DFT results

RbSnBi [P63mc] was studied in r2SCAN+rVV10, where its total magnetic moment per atom equals 0.00 μB/atom.

ScNbGe [P4/nmm] was studied in r²SCAN, where its ΔE_f equals -0.72 eV per atom.

NaSbTe2 [R-3m] (temperature: 600, carriers: holes, doping: 19) was studied in r²SCAN, where its hole deformation potential equals 2.2 eV and its high-frequency dielectric constant used as input to AMSET equals 14.1.

ThAsS [P4/nmm] was studied in isotropic Eliashberg theory in PBEsol, where its superconducting T_c within the isotropic approximation to Eliashberg theory equals 0.0 K.

Within HSE, Ca4Cu3In2P5 [P-6m2] is found to have a calculated E_g of 0.74 eV.

Cl4O2WZn [I-4m2] was studied in r2SCAN+D4, where its CBM effective mass equals 0.29 m_0.

Within r2SCAN+rVV10, La2S5Sn [Pbam] is found to have a density ρ of 5.14 g/cm^3, a decomposition energy (negative if stable) of -30 meV per atom and a cohesion energy of 5.24 eV per atom.

AuNaS2 [C2/m] was studied in r2SCAN+rVV10, where its total magnetic moment per atom equals 0.00 μB/atom.

Within r2SCAN, from the optical spectrum, ordered Na0.5Li1.5Hg [P6/mmm] is found to have a plasma frequency ω_p of the free electrons of 5.86 eV.

F5La3O4Th [P-43m] was studied in r²SCAN, where its calculated E_g equals 4.97 eV.

Li2Zn2TlP3 [Imm2] was studied in r²SCAN, where its ΔE_f equals -0.41 eV per atom.

Within r²SCAN, Ba2Cl2F4O2U [C2/m] is found to have a calculated E_P at the smallest direct gap of 0.00 eV.

Within r²SCAN, shandite-type Ni3Pb2Se2 [R-3m] (remark: the magnetic order is undecided) is found to have a total magnetic moment per atom of 0.04 μB/atom.

Within r²SCAN, FePV [Pnma] is found to have a mean atomic volume of 11.3 A^3/atom.

Within r²SCAN, AlGa2SiY2 [P-6m2] is found to have a calculated E_g of 0.00 eV.

Within an optimally tuned hybrid (PBE-based, with a spin-orbit correction), Cs2AuScI6 [P4/mmm] is found to have a calculated direct–fundamental bandgap difference (optimally tuned hybrid functional) of 0.92 eV.

Within r²SCAN, antiperovskite Sc3InN [Pm-3m] is found to have a Drude plasma frequency calculated with r2SCAN of 2.97 eV, a r2SCAN square-wire resistivity ρ (w = 8 nm, T = 300 K) of 49.2 uOhm cm, a Ziman resistivity ρ_e-ph at T = 77 K (r²SCAN) of 1.61 uOhm cm, a temperature coefficient of the phonon-limited resistivity at 300 K in r2SCAN of 0.42 % per K, an electron transport lifetime τ_tr at 300 K (Drude model, r2SCAN) of 25.8 fs and a r2SCAN electrical resistivity anisotropy ratio (max/min) of 1.

Br8ThTi [Cm] was studied in r2SCAN+rVV10, where its ΔE_f equals -1.57 eV per atom.

Within r²SCAN, Li2AuGa2 [R-3m] is found to have a mean atomic volume of 14.8 A^3/atom.

Be2N4WZn [Pc] was studied in r²SCAN, where its ΔE_f equals -0.77 eV per atom.

Within PBEsol with the coupling to phonons, AlSc2Tc [Fm-3m] is found to have a Sommerfeld constant γ of 6.69 mJ/(mol K²).

Cu5NiSi6Y6 [P-62m] was studied in GGA-PBEsol, where its density ρ equals 5.55 g/cm^3 and its DOS at E_F equals 0.23 per eV per atom.

NNa3Xe [Pm-3m] was studied in HSE, where its calculated E_g^dir equals 0.68 eV.

Within HSE06 with spin-orbit coupling, Bi2CdGeO6 [Cc] is found to have an E_g (HSE06+SOC) of 3.73 eV, a VBM spin splitting (HSE06) of 48 meV, a HSE06 valence-band-edge Rashba constant of 0.21 eV Å, a proportion of spin along one axis at the top of the valence band (HSE06 functional) of 97 %, an overall single-axis fraction of the VBM spin texture (HSE06) of 97 % and a CBM spin splitting (HSE06) of 146 meV.